Simulation summary

Crystal & Space group & System & Method & Remark & Result \\
\hline
cubic PdSi64 & P-43m & interstitial Cd atom & r2SCAN, against HSE06's band edges & - & donor level below the CBM 0.51 eV; energy separation between the deepest defect level and the nearest band edge 0.51 eV \\
(101)-oriented tetragonal Be15CdSn16P32 surface & P-4 & - & r²SCAN & - & γ_surf 1.00 J m-2 \\
pyroxene-type FeGeO3 & - & - & HSE & - & net spin moment 0.00 Bohr magnetons per atom \\
monoclinic SrLaMgRuO6 & P21 & - & r²SCAN & - & maximum local moment m_max 1.52 μB; magnetization 0.00 T; lowest energy among non-FM spin configurations, referenced to FM -31 meV per magnetic atom \\
triclinic Ag4Ta7SbF48 & P1 & - & r2SCAN+D4 & the magnetic order is undecided & net spin moment 0.07 Bohr magnetons per atom \\
(010)-oriented orthorhombic InAsS3 surface & Cmc21 & - & the study of adsorption in HSE06 (starting from r2SCAN+rVV10's structures) & - & HSE06 adsorption energy of H 0.89 eV \\
WMn2B4 & Immm & - & r²SCAN & - & maximum local moment m_max 2.16 μB; magnetization 0.82 T; abs(P(E_F)) 29 %; lowest energy among non-FM spin configurations, referenced to FM 19 meV per magnetic atom \\
orthorhombic SrLa2O4 & Pnma & - & r²SCAN & - & calculated E_g 3.70 eV \\